DFT results

- orthorhombic germanium(II) telluride: r²SCAN (remark: doubtful: it includes the strain energy of another functional's geometry) energy relative to the rocksalt structure -4.13 meV/atom